First-principles data

Crystal & Symmetry & System & Method & E_vac − E_F [eV] & experimental value \\
\hline
Sn2SbAs3(105) & Immm & - & LDA & 4.6 & - \\
ScZr(0001) & R-3m & - & r2SCAN+D4 & 3.9 & - \\
Rh3Ge2Sb(11-21) & P6/mmm & - & r2SCAN+rVV10 & 4.7 & - \\
LaZn10Al(110) & I41/amd & - & r²SCAN & 3.9 & - \\
Sn4Sb & I41/a & (123) surface & r²SCAN & 4.3 & - \\
tugarinovite (MoO2) & - & (10-2) surface & r²SCAN & 4.8 & MoO2 (P21/c): work function = 5.9 eV (photoemission spectroscopy) \\
BaMgZn4(11-20) & P6/mmm & - & r²SCAN & 3.4 & - \\
trigonal Ti2C(10-14) & R-3m & - & r²SCAN & 3.9 & - \\